First-principles data

formula	symmetry	functional	result
hexagonal Hf₆WSb₂ (hafnium tungsten antimonide)	#189	r²SCAN	plasma frequency 2.24 eV; rms Fermi velocity 2.57 ×10⁵ m/s; resistivity times mean free path 27.0 ×10⁻¹⁶ Ω m²; lowest plasma frequency 1.71 eV; highest plasma frequency 3.04 eV; resistivity times mean free path along best axis 14.7 ×10⁻¹⁶ Ω m²
hexagonal ZrTiAl intermetallic	#194	r²SCAN	plasma frequency 3.76 eV; rms Fermi velocity 3.27 ×10⁵ m/s; resistivity times mean free path 11.8 ×10⁻¹⁶ Ω m²; lowest plasma frequency 3.24 eV; highest plasma frequency 4.62 eV; resistivity times mean free path along best axis 8.35 ×10⁻¹⁶ Ω m²
monoclinic RbCr₅Te₈ (rubidium chromium telluride)	#12	r2SCAN+rVV10	plasma frequency 0.95 eV; rms Fermi velocity 1.95 ×10⁵ m/s; resistivity times mean free path 116 ×10⁻¹⁶ Ω m²; lowest plasma frequency 0.66 eV; highest plasma frequency 1.14 eV; resistivity times mean free path along best axis 85.2 ×10⁻¹⁶ Ω m²
Ag3In	I4/mmm	r²SCAN	plasma frequency 8.72 eV; rms Fermi velocity 13.9 ×10⁵ m/s; resistivity times mean free path 9.22 ×10⁻¹⁶ Ω m²; lowest plasma frequency 8.65 eV; highest plasma frequency 8.85 eV; resistivity times mean free path along best axis 8.89 ×10⁻¹⁶ Ω m²
orthorhombic PtZn₂ intermetallic	#62	r²SCAN	plasma frequency 6.15 eV; rms Fermi velocity 9.67 ×10⁵ m/s; resistivity times mean free path 13.0 ×10⁻¹⁶ Ω m²; lowest plasma frequency 4.43 eV; highest plasma frequency 7.96 eV; resistivity times mean free path along best axis 8.29 ×10⁻¹⁶ Ω m²
tetragonal Nb₄CrRu₃ intermetallic	#123	r²SCAN	plasma frequency 4.36 eV; rms Fermi velocity 3.71 ×10⁵ m/s; resistivity times mean free path 10.9 ×10⁻¹⁶ Ω m²; lowest plasma frequency 3.55 eV; highest plasma frequency 4.72 eV; resistivity times mean free path along best axis 9.53 ×10⁻¹⁶ Ω m²
monoclinic ZnNiMnTe₃ (zinc nickel manganese telluride)	#11	r2SCAN+rVV10	plasma frequency 2.09 eV; rms Fermi velocity 3.36 ×10⁵ m/s; resistivity times mean free path 40.5 ×10⁻¹⁶ Ω m²; lowest plasma frequency 1.25 eV; highest plasma frequency 3.00 eV; resistivity times mean free path along best axis 20.9 ×10⁻¹⁶ Ω m²
tetragonal BaCuTe₂Se₄	#121	r2SCAN+rVV10	plasma frequency 3.86 eV; rms Fermi velocity 6.15 ×10⁵ m/s; resistivity times mean free path 21.5 ×10⁻¹⁶ Ω m²; lowest plasma frequency 1.34 eV; highest plasma frequency 4.63 eV; resistivity times mean free path along best axis 15.2 ×10⁻¹⁶ Ω m²
Fe2CoGe	F-43m	r²SCAN	plasma frequency 5.96 eV; rms Fermi velocity 4.88 ×10⁵ m/s; resistivity times mean free path 8.50 ×10⁻¹⁶ Ω m²; spin polarisation of current 76 %
Sc2RhIr	Fm-3m	r²SCAN	plasma frequency 3.71 eV; rms Fermi velocity 5.66 ×10⁵ m/s; resistivity times mean free path 21.9 ×10⁻¹⁶ Ω m²
orthorhombic Ca₃Al₂Ge₃ (calcium aluminum germanide)	#63	r²SCAN	plasma frequency 0.47 eV; rms Fermi velocity 2.33 ×10⁵ m/s; resistivity times mean free path 582 ×10⁻¹⁶ Ω m²; lowest plasma frequency 0.38 eV; highest plasma frequency 0.59 eV; resistivity times mean free path along best axis 360 ×10⁻¹⁶ Ω m²
tetragonal Sr₂Ag₃AlGe₄ (strontium silver aluminum germanide)	#115	r²SCAN	plasma frequency 4.36 eV; rms Fermi velocity 7.63 ×10⁵ m/s; resistivity times mean free path 21.3 ×10⁻¹⁶ Ω m²; lowest plasma frequency 1.69 eV; highest plasma frequency 5.20 eV; resistivity times mean free path along best axis 15.2 ×10⁻¹⁶ Ω m²